Computed values

Compound & Case & Theory & Remark & Result \\
\hline
amorphous ternary oxide containing gallium and zinc in a mole ratio of 5 to 1 & Ga atom (bonded to 4 O; 2.81 Å from the defect) at interstitial H (charge +1; as a hydroxyl; nearest metals Ga at 2.5 Å, Ga at 2.5 Å, Ga at 2.8 Å, Zn at 3.1 Å and Zn at 3.3 Å) & DFT (r2SCAN) & such values missed their lab check; a learned potential made the glass & ⁷¹Ga quadrupolar coupling constant C_Q -7.4 MHz; asymmetry parameter of the nuclear quadrupole interaction 0.50 \\
amorphous Ga₂O₃ & Ga atom (bonded to 5 O; to 6 O without the defect; 3.78 Å from the defect) at an O vacancy (charge 0; the missing O was bonded to 4 Ga; nearest metals Ga at 2.0 Å, Ga at 2.1 Å, Ga at 2.3 Å, Ga at 2.3 Å and Ga at 3.1 Å) & DFT (r2SCAN) & such values missed their lab check; a learned potential made the glass & ⁷¹Ga quadrupolar coupling constant C_Q -8.6 MHz; asymmetry parameter of the nuclear quadrupole interaction 0.89 \\
amorphous ternary oxide containing indium and gallium in a mole ratio of 1 to 5 & Ga atom (bonded to 4 O at 1.83 to 1.92 Å), melt-quench model no. 7, without defects & HSE06 on r2SCAN geometries & such values missed their lab check; a learned potential made the glass & ⁷¹Ga quadrupolar coupling constant C_Q 20.4 MHz \\
a-InGaZnO (In:Ga:Zn = 1:4:1) & Ga atom (neighbours O at 1.83, 1.85 and 1.86 Å; H at 1.71 Å; nearest metal In at 3.04 Å; 1.71 Å from the defect) at an O vacancy holding one H (charge +1; as H on metal; the missing O was bonded to 2 Ga and 1 Zn; nearest metals Ga at 1.9 Å, Ga at 1.9 Å, Zn at 2.3 Å, Zn at 3.6 Å and Zn at 3.7 Å) & LAK on r2SCAN geometries & such values missed their lab check; a learned potential made the glass & ⁷¹Ga quadrupolar coupling constant C_Q 12.5 MHz; asymmetry parameter of the nuclear quadrupole interaction 0.74 \\
a-InGaZnO (In:Ga:Zn = 2:3:1) & Ga atom (bonded to 4 O at 1.83 to 1.88 Å) (the higher in coupling of 2 such), melt-quench model no. 5, without defects & HSE06 on r2SCAN geometries & such values missed their lab check; a learned potential made the glass & ⁷¹Ga quadrupolar coupling constant C_Q 12.1 MHz \\
amorphous ternary oxide containing gallium and zinc in a mole ratio of 1 to 1 & Ga atom (bonded to 4 O at 1.79 to 1.93 Å), melt-quench model no. 4, without defects & DFT (r2SCAN) & such values missed their lab check; a learned potential made the glass & ⁷¹Ga quadrupolar coupling constant C_Q -25.5 MHz; asymmetry parameter of the nuclear quadrupole interaction 0.07 \\
a-InGaZnO (In:Ga:Zn = 2:1:1) & Ga atom (bonded to 4 O; 3.70 Å from the defect) at interstitial H (charge +1; as a hydroxyl; nearest metals Zn at 2.6 Å, In at 2.7 Å, In at 3.0 Å, In at 3.0 Å and In at 3.0 Å) & DFT (r2SCAN) & such values missed their lab check; a learned potential made the glass; includes a lasting rearrangement of the glass; the sign means little, as η is near 1 & ⁷¹Ga quadrupolar coupling constant C_Q 11.7 MHz; asymmetry parameter of the nuclear quadrupole interaction 0.93 \\
a-InGaZnO (In:Ga:Zn = 3:2:1) & Ga atom (bonded to 4 O; 3.77 Å from the defect) at an O vacancy holding one H (charge +1; as H on metal; the missing O was bonded to 2 In and 1 Ga; nearest metals Ga at 1.8 Å, In at 2.2 Å, In at 2.3 Å, In at 3.6 Å and Ga at 3.7 Å) & HSE06 on r2SCAN geometries & such values missed their lab check; a learned potential made the glass & ⁷¹Ga quadrupolar coupling constant C_Q 6.4 MHz \\